Compound & Space group & Case & Functional & Remark & Result \\
\hline
trigonal vanadium molybdenum carbide (VMoC) & P3m1, #156 & N_i & r2SCAN meta-GGA & - & E_bind (single N interstitial) 0.61 eV; V(host + one N atom) − V(host) 3.2 Å^3; total magnetic moment of the cell with one extra N atom relative to the pristine cell 0.00 μB \\
(001)-oriented tetragonal Hf-Zn compound Hf2Zn surface & I4/mmm, #139 & - & r2SCAN meta-GGA & on the Hf side of (001), with the saddle 0.25 eV below the gas & dissociative adsorption barrier of gas-phase H2 (r2SCAN) 0 eV \\
monoclinic scandium sulfide (Sc6S5) & C2/m, #12 & (10-1) facet & r2SCAN+rVV10 & - & E_vac − EF 2.86 eV \\
ScGa3N4 & Cm & (010) surface & r2SCAN meta-GGA & - & surface formation energy 1.60 J m-2 \\
scheelite-type SrMoO4 & I41/a & (001) surface & HSE06, as a correction to r2SCAN+rVV10 & - & ionisation energy calculated with HSE06 8.23 eV; HSE06 electron affinity 3.00 eV \\
tetragonal cesium calcium hydride (Cs2CaH4) & I4/mmm, #139 & - & r2SCAN meta-GGA & - & theoretical density 3.15 g cm⁻³; ΔE vs. competing phases -5 meV atom⁻¹; cohesive energy 2.28 eV atom⁻¹ \\
tetragonal Mn-Fe compound Mn13Fe3 & P4/mmm, #123 & - & r2SCAN meta-GGA & - & heat of formation 0.06 eV atom⁻¹ \\
(112)-oriented tetragonal Ni5GeSi surface & P4/mmm, #123 & - & r2SCAN meta-GGA & - & ΔE_ads of undissociated H2O at the r²SCAN level -0.60 eV \\